First-principles data

With r2SCAN meta-GGA, we obtain for the dilute limit of Al doping in ScTiN2 (R-3m) a solution energy of Al of -1.21 eV, an enthalpy of dissolution per Al atom at saturation of 1.02 eV and an Al solute misfit volume ΔV of -1.8 Å^3.